DFT results

formula	case	method	remark	solute-induced change in the work of separation per solute atom in the Rice-Wang model, solute staying where cleavage leaves it (negative = embrittling) [eV]
N located at the Σ5 (001) twist grain boundary of bcc Mo	one solute per 0.99 nm² of boundary area	DFT-PBEsol	only its sign in r2SCAN was checked against measurements	-0.12